crystal & space group & method & remark & mixing energy relative to KAgC$_{2}$ and KAuC$_{2}$ in the P42/mmc structure [meV/atom] \\
\hline
orthorhombic K$_{4}$Ag$_{3}$AuC$_{8}$ & Fmmm & rMS-RPBEl & doubtful: it includes the strain energy of another functional's geometry & -0.261 \\